DFT results

Crystal & Case & Theory & Remark & Result \\
\hline
monoclinic HfO$_2$ & Nb$_\text{Hf}$, charge +1, atom: O with 1 Nb at 1.93 Å and 2 Hf at 2.13 to 2.21 Å, 1.9 Å from the defect & DFT (r2SCAN) & - & Bader charge of O (ground state) -1.22 e; change in the Bader charge of O (from the perfect crystal) 0.07 e \\
α-cristobalite SiO2(101) with 4.9 single silanols per nm² & surface O atom (bonded to H and Si, and to La of the adsorbate; 0.1 Å above the adsorbate-free surface's top heavy atom) beside the adsorbed product of the step La-O-H* + HfCl4 → La-O-HfCl3* + HCl (earlier: LaCp3 binds at O-H and loses Cp as CpH, then H2O replaces the grafted group's Cp with OH, releasing CpH (twice)), coverage 0.61 per nm² & r²SCAN on r²SCAN+rVV10 geometries & the product may have lower forms & Bader charge of O (ground state) -1.50 e; Bader charge of O (with the core hole, counting its charge) -0.91 e \\
pristine Cu(111) & O atom (in CO; bonded to C) of reacted Cr(CO)6 (split into C5CrO5 (on Cu) and CO (on Cu)), adsorbed at a surface density of 1.14 × 10¹⁴ per cm² & r²SCAN on r²SCAN+rVV10 geometries & other products may be lower & Bader charge of O (ground state) -1.09 e; Bader charge of O (with the core hole, counting its charge) -0.71 e; adsorbate's gain of Bader electrons with the core hole (which overstates the charge transfer) 1.03 \\
am-Al$_2$O$_3$ with a surface F concentration of 7.2 at./nm² & surface O atom (bonded to O and 3 Al; 3.6 Å below the adsorbate-free surface's top heavy atom) beside reacted XeF2 (split into Xe (with no bond to the surface) and 2 × F (on Al)), adsorbed at a surface density of 0.90 × 10¹⁴ per cm² & r²SCAN on r²SCAN+rVV10 geometries & one small patch, and a learned potential made the glass; the surface is metastable, as it has a lower form; other products may be lower & Bader charge of O (ground state) -0.93 e \\
bare a-InGaZnO$_4$ surface & surface O atom (bonded to Ga, and to C of the adsorbate; level with the adsorbate-free surface's top heavy atom) beside intact adsorbed hexafluoroacetylacetone (enol), adsorbed at a surface density of 0.86 × 10¹⁴ per cm² & r²SCAN on r²SCAN+rVV10 geometries & one small patch, and a learned potential made the glass; at best metastable, as a reacted form is lower; a bond of the surface opens & Bader charge of O (ground state) -1.20 e; Bader charge of O (with the core hole, counting its charge) -0.70 e \\